| Compound | Space group | System | Method | Calculated band gap [eV] | experiment |
|---|---|---|---|---|---|
| RaN2 | C2/c | +0.75% biaxial strain in the (010) plane | TASK | 0.00 | - |
| In₂Al₄N₃Sb₃ | Cm | on the lattice of In2Al4N3As3 | optPBE-vdW | 0.00 | - |
| Al | Fm-3m | +1.12% shear strain between [001] and [110] | HSE06 hybrid DFT | 0.00 | unstrained Al (Fm-3m): band gap = 0 eV (a metal, no gap) |
| Cs₂CaMn₂Te₄ | C2/m | +0.8% biaxial strain in the (010) plane | PBEsol+DMFT | 2.52 | - |
| Cd₃Al₂Se₆ | R3 | - | GW (G₀W₀@r²SCAN) | 2.74 | - |
| Ag₄Si₃ | I4mm | - | BEEF-vdW | 0.00 | - |
| ordered PbS₀.₄Se₀.₄Te₀.₂ | C2/m | -1.5% uniaxial strain along [010] | evGW0@r²SCAN | 0.71 | - |
| Fe₅Al₃ | Cmmm | - | HISS | 0.00 | - |
| ordered GaAs₀.₇₅Sb₀.₂₅ | R3m | - | MS-B86bl | 0.00 | GaAs0.75Sb0.25 (alloy, F-43m): band gap = 1.08 eV (film, 300 K, photoemission) |
| Ba6MgPbO2 | Fm-3m | -1% biaxial strain in the (001) plane | r²SCAN+rVV10 | 0.00 | - |
| Ni8Ga | I4/mmm | - | r²SCAN+SOC | 0.00 | - |
| Rb₂K₂AgAuP₂ | Pm | +1.5% biaxial strain in the (010) plane, other dimensions held | HSE06 hybrid DFT | 1.70 | - |